[r²SCAN] Sc5Pd4Al (P4/mmm, tetragonal), (101) slab, 9.7 Å thick: workfunction = 3.7 eV
[SCAN+rVV10] TaWMoP3 (P-6m2): density of states within about 0.4 eV of the Fermi energy = 0.408 states/eV per atom